Simulation summary

crystal; space group; system; functional; result
LaIr₃Ge₂; P6/mmm; element: La; PBEsol, harmonic; "lowest Γ-point optical phonon frequency (PBEsol, negative if imaginary) 48 cm-1; PBEsol maximum zone-center phonon frequency without the nonanalytic term 272 cm-1; lowest phonon frequency at cell-doubling q-points (PBEsol, negative if imaginary) -26 cm-1; PBEsol frequency of the most unstable phonon mode (negative, or 0 if no mode is unstable) -26 cm-1; highest phonon frequency calculated with PBEsol 302 cm-1"
MgAl₂SiAs₄; Pmn2₁; -; HSE06; calculated smallest direct band-gap energy Eg,dir 2.34 eV
AgZrF6; I4/mmm; -; r2SCAN; "largest atom-resolved magnetic moment 0.64 μB; saturation magnetisation μ_0M_s 0.00 T; energy by which FM order is favored over the best competing order -11 meV per magnetic atom"
Hf₂Ni₂Sn; P4/mbm; -; r2SCAN; "volumetric mass density 11.82 g/cc; energy above the lowest-energy combination of other phases 42 meV per atom; cohesive energy (E_coh) 5.63 eV atom⁻¹; DOS(EF) 0.37 per eV per atom"
SrNiPt₂Si₂; Cmmm; -; r2SCAN; total magnetic moment per atom 0.03 μ_B/atom
EuIr2Ge2; I4/mmm; -; r2SCAN; bulk modulus K 125 GPa
Nb3RuOs2Ge3; Ima2; -; r2SCAN; "volumetric mass density 11.64 g/cc; cohesive energy (E_coh) 6.31 eV atom⁻¹; DOS(EF) 0.53 per eV per atom"
IrSbP; Pc; -; HSE06; calculated energy band gap 1.12 eV